crystal; symmetry; theory; calculated band gap [eV]
Ga2InPSb2; Cm, no. 8; M06; 0.72